Simulation summary

Formula; Space group; Theory; Result
ClF₂PbRb; Cmcm; r²SCAN; "mean Bader atomic volume of rubidium 24.9 Å^3; mean Bader atomic volume of lead 24.3 Å^3; mean Bader atomic volume of chlorine 35.6 Å^3; mean Bader atomic volume of fluorine 15.3 Å^3"
calcium nitride; C2/m; r²SCAN; "mean Bader atomic volume of calcium 13.6 Å^3; mean Bader atomic volume of nitrogen 22.3 Å^3"
Cl₄Hg₅In₄; C2/m; r2SCAN+rVV10; "mean Bader atomic volume of mercury 29.4 Å^3; mean Bader atomic volume of indium 22.9 Å^3; mean Bader atomic volume of chlorine 29.6 Å^3"
AgBi6O4(AsO4)4; P-1; r²SCAN; "mean Bader atomic volume of silver 15.8 Å^3; mean Bader atomic volume of bismuth 19.0 Å^3; mean Bader atomic volume of arsenic 7.8 Å^3; mean Bader atomic volume of oxygen 14.4 Å^3"
PdPtRh₂; P4mm; r²SCAN; "mean Bader atomic volume of rhodium 13.7 Å^3; mean Bader atomic volume of palladium 14.3 Å^3; mean Bader atomic volume of platinum 16.0 Å^3"
CuO₆WZn₂; P2₁/c; r2SCAN+U; "mean Bader atomic volume of copper 9.8 Å^3; mean Bader atomic volume of zinc 9.2 Å^3; mean Bader atomic volume of tungsten 8.4 Å^3; mean Bader atomic volume of oxygen 11.5 Å^3"
AuCu₂Sc₆; Immm; r²SCAN; "mean Bader atomic volume of scandium 15.3 Å^3; mean Bader atomic volume of copper 25.4 Å^3; mean Bader atomic volume of gold 39.0 Å^3"
B₂CaLaPd₂Pt₆; P6/mmm; r²SCAN; "mean Bader atomic volume of calcium 12.2 Å^3; mean Bader atomic volume of lanthanum 21.2 Å^3; mean Bader atomic volume of palladium 17.4 Å^3; mean Bader atomic volume of platinum 19.2 Å^3; mean Bader atomic volume of boron 6.2 Å^3"
BO₂₀P₅Pb₆; P4̄; r²SCAN; "mean Bader atomic volume of lead 22.1 Å^3; mean Bader atomic volume of boron 1.1 Å^3; mean Bader atomic volume of phosphorus 2.8 Å^3; mean Bader atomic volume of oxygen 15.4 Å^3"
KNaMnSi4O10; P-1; r2SCAN+U; "mean Bader atomic volume of potassium 20.2 Å^3; mean Bader atomic volume of sodium 9.3 Å^3; mean Bader atomic volume of manganese 12.2 Å^3; mean Bader atomic volume of silicon 2.8 Å^3; mean Bader atomic volume of oxygen 17.8 Å^3"
GePd₆Y₂; P3̄m1; r²SCAN; "mean Bader atomic volume of yttrium 14.7 Å^3; mean Bader atomic volume of palladium 19.4 Å^3; mean Bader atomic volume of germanium 14.1 Å^3"
Ni₉Sc₅Si₇; P6̄; r²SCAN; "mean Bader atomic volume of scandium 10.3 Å^3; mean Bader atomic volume of nickel 13.9 Å^3; mean Bader atomic volume of silicon 15.6 Å^3"
Sr2NiRh3; R-3m; r²SCAN; "mean Bader atomic volume of strontium 16.5 Å^3; mean Bader atomic volume of nickel 15.6 Å^3; mean Bader atomic volume of rhodium 20.6 Å^3"
Li6WN4; P42/nmc; r²SCAN; "mean Bader atomic volume of lithium 3.1 Å^3; mean Bader atomic volume of tungsten 12.7 Å^3; mean Bader atomic volume of nitrogen 19.2 Å^3"
Al₂O₉Sr₃Ta; P3̄m1; r²SCAN; "mean Bader atomic volume of strontium 15.1 Å^3; mean Bader atomic volume of aluminum 3.2 Å^3; mean Bader atomic volume of tantalum 8.6 Å^3; mean Bader atomic volume of oxygen 12.6 Å^3"
BaTl₂Y; P4/mmm; r²SCAN; "mean Bader atomic volume of barium 30.1 Å^3; mean Bader atomic volume of yttrium 19.0 Å^3; mean Bader atomic volume of thallium 39.9 Å^3"
Br₄O₁₂Pb₆Te₄; C2/m; r²SCAN; "mean Bader atomic volume of lead 22.1 Å^3; mean Bader atomic volume of tellurium 19.8 Å^3; mean Bader atomic volume of bromine 35.3 Å^3; mean Bader atomic volume of oxygen 14.2 Å^3"
Na₂NpO₆Pd; R3̄; r²SCAN; "mean Bader atomic volume of sodium 8.3 Å^3; mean Bader atomic volume of palladium 10.9 Å^3; mean Bader atomic volume of neptunium 13.8 Å^3; mean Bader atomic volume of oxygen 13.5 Å^3"
Pu₃Rb₄S₈Zr; R3̄m; r2SCAN+rVV10; "mean Bader atomic volume of rubidium 27.3 Å^3; mean Bader atomic volume of plutonium 21.1 Å^3; mean Bader atomic volume of zirconium 13.5 Å^3; mean Bader atomic volume of sulfur 31.2 Å^3"
AsMnO₆Sr₂; I4/m; r2SCAN+U; "mean Bader atomic volume of strontium 15.0 Å^3; mean Bader atomic volume of manganese 7.7 Å^3; mean Bader atomic volume of arsenic 5.9 Å^3; mean Bader atomic volume of oxygen 11.9 Å^3"
Br₅Na₂Pu; Cmcm; r2SCAN+U; "mean Bader atomic volume of sodium 10.2 Å^3; mean Bader atomic volume of plutonium 22.1 Å^3; mean Bader atomic volume of bromine 43.8 Å^3"
Fr2NaBiBr6; Fm-3m; r2SCAN+rVV10; "mean Bader atomic volume of francium 45.6 Å^3; mean Bader atomic volume of sodium 9.0 Å^3; mean Bader atomic volume of bismuth 21.0 Å^3; mean Bader atomic volume of bromine 41.0 Å^3"
Cl₆MoNa; P4₂/m; r2SCAN+U+rVV10; "mean Bader atomic volume of sodium 9.4 Å^3; mean Bader atomic volume of molybdenum 11.2 Å^3; mean Bader atomic volume of chlorine 29.9 Å^3"
As₂Ca₅Ge₂; Cmce; r2SCAN+rVV10; "mean Bader atomic volume of calcium 15.0 Å^3; mean Bader atomic volume of germanium 36.7 Å^3; mean Bader atomic volume of arsenic 41.7 Å^3"
Al₃BC; P6₃/mmc; r²SCAN; "mean Bader atomic volume of aluminum 4.7 Å^3; mean Bader atomic volume of boron 24.2 Å^3; mean Bader atomic volume of carbon 22.1 Å^3"
NaS₄YZr; P2/m; r²SCAN; "mean Bader atomic volume of sodium 9.8 Å^3; mean Bader atomic volume of yttrium 13.9 Å^3; mean Bader atomic volume of zirconium 12.6 Å^3; mean Bader atomic volume of sulfur 32.9 Å^3"
Ba₃ClInSe₄; I4/mcm; r2SCAN+rVV10; "mean Bader atomic volume of barium 27.0 Å^3; mean Bader atomic volume of indium 19.0 Å^3; mean Bader atomic volume of selenium 36.3 Å^3; mean Bader atomic volume of chlorine 30.2 Å^3"
NaO₆PdRa₃; R3̄c; r²SCAN; "mean Bader atomic volume of sodium 8.6 Å^3; mean Bader atomic volume of radium 26.6 Å^3; mean Bader atomic volume of palladium 10.6 Å^3; mean Bader atomic volume of oxygen 14.6 Å^3"
BaCaCuSr₂; P4/mmm; r²SCAN; "mean Bader atomic volume of barium 52.8 Å^3; mean Bader atomic volume of strontium 33.2 Å^3; mean Bader atomic volume of calcium 38.9 Å^3; mean Bader atomic volume of copper 62.1 Å^3"
Mg₄Rh₅W; P4/mmm; r²SCAN; "mean Bader atomic volume of magnesium 5.1 Å^3; mean Bader atomic volume of tungsten 14.5 Å^3; mean Bader atomic volume of rhodium 22.4 Å^3"
Ag₂CdMg; Fm3̄m; r²SCAN; "mean Bader atomic volume of magnesium 6.3 Å^3; mean Bader atomic volume of silver 23.6 Å^3; mean Bader atomic volume of cadmium 19.6 Å^3"
Ba₂MnPuSe₅; Cmc2₁; r2SCAN+rVV10; "mean Bader atomic volume of barium 27.0 Å^3; mean Bader atomic volume of manganese 14.4 Å^3; mean Bader atomic volume of plutonium 20.5 Å^3; mean Bader atomic volume of selenium 34.8 Å^3"